Computed values

## NbWSe4 (P-6m2), substitutional P on the Se site (P_{Se}) (next to 3 W), with 6.25% phosphorus
optB88-vdW results
electronic density of states near the Fermi level (within about 0.4 eV): 0.504 states/eV per atom

## PdPb2 (I4/mcm), substitutional Ag on the Pd site (Ag_{Pd}), sublattice concentration 1/8
rSCAN results
electronic density of states near the Fermi level (within about 0.4 eV): 0.445 states/eV per atom

## MnFe2Co (P4mm), substitutional Ti on the Mn site (Ti_{Mn}), with 25% titanium
PBEsol results
electronic density of states near the Fermi level (within about 0.4 eV): 0.829 states/eV per atom
spin polarisation of the electronic states near the Fermi level: 24.92 %
net spin magnetisation per cell: 28.66 Bohr magnetons
largest on-site spin moment: 2.583 Bohr magnetons

## CrNbC2 (R-3m)
PBEsol results
electronic density of states near the Fermi level (within about 0.4 eV): 0.568 states/eV per atom
spin polarisation of the electronic states near the Fermi level: 33.08 %
largest on-site spin moment: 1.730 Bohr magnetons

## RhNiAs (P4/nmm)
PBEsol results
electronic density of states near the Fermi level (within about 0.4 eV): 0.250 states/eV per atom

## PtCoO2 (R-3m), Cu substituting for Co, 14.3% Cu
PBE results
electronic density of states near the Fermi level (within about 0.4 eV): 0.370 states/eV per atom
spin polarisation of the electronic states near the Fermi level: -16.75 %
largest on-site spin moment: 0.649 Bohr magnetons

## AgTaS3 (Cmcm), neutral Ta vacancy, 30-atom cell
r²SCAN results
electronic density of states near the Fermi level (within about 0.4 eV): 0.310 states/eV per atom

## TiC (P63/mmc)
PBE results
electronic density of states near the Fermi level (within about 0.4 eV): 0.138 states/eV per atom

## Pd2Ga9Pb (P4/m), dopants far apart
RPBE results
electronic density of states near the Fermi level (within about 0.4 eV): 0.297 states/eV per atom

## VO2(B)
revPBE results
electronic density of states near the Fermi level (within about 0.4 eV): 0.393 states/eV per atom
spin polarisation of the electronic states near the Fermi level: 97.56 %
largest on-site spin moment: 1.179 Bohr magnetons

## LaTi3Si4 (Pm), substitutional Sb on the Si site (Sb_{Si}) (site 3 of 4), with 12.5% antimony
r²SCAN results
electronic density of states near the Fermi level (within about 0.4 eV): 0.565 states/eV per atom

## CuGaAl4O8 (F-43m)
LDA results
electronic density of states near the Fermi level (within about 0.4 eV): 0.055 states/eV per atom